At the r2SCAN level, the (001) surface plane of Ga2CuBa (Cmcm) (slab thickness = 7.1 Å) shows a surface energy of 0.92 J/m2.

According to PBEsol, the (100) surface of ScNiSn (Pnma) (9.9 Å film) has a surface energy of 1.69 J/m2.

According to r2SCAN, the (110) surface plane of RuEu2H6 (Fm-3m) (slab thickness = 5.2 Å) (remark: doubtful: it includes the strain energy of another functional's geometry) has a surface energy of 0.80 J/m2.

According to r2SCAN+SOC, the (110) surface plane of ordered CdS0.5Se0.5 (I4_1/amd) (slab thickness = 3.9 Å) (remark: doubtful: it includes the strain energy of another functional's geometry) has a surface energy of 0.46 J/m2.

At the HSE03 level, the (110) surface plane of CuIrTi4 (P4/mmm) (slab thickness = 4.2 Å) (remark: doubtful: it includes the strain energy of another functional's geometry) shows a surface energy of 2.18 J/m2.

According to HSE06, the (11-20) surface of Pb2CdSeTe2 (P3m1) (4.4 Å film) has a surface energy of 0.11 J/m2.

According to SOGGA, the (11-20) surface plane of Hf2CSb (R-3m) (slab thickness = 8.5 Å) (remark: doubtful: it includes the strain energy of another functional's geometry) has a surface energy of 2.09 J/m2.

According to WC, the (110) surface plane of ZnPd2Fe (P4/mmm) (slab thickness = 7.8 Å) (remark: doubtful: it includes the strain energy of another functional's geometry) has a surface energy of 2.02 J/m2.